DFT results

compound, case, functional, remark, IIR per cell (E ⊥ surface) [km/mol]
"hydroxylated α-cristobalite SiO2(101) (single silanols, 4.9 OH/nm²)", "band of the torsion of OH bonded to Si (one mode per cell) at the reacting site after the step Mg-O-H* + HfCl4 → Mg-O-HfCl3* + HCl (earlier: MgCp2 binds at O-H and loses Cp as CpH, then H2O replaces the grafted group's Cp with OH, releasing CpH), in-plane cell area of 1.6 nm²", DFT-PBEsol, "not checked against measurements; the product may have lower forms; less sure, as it couples to atoms that were held", 0.3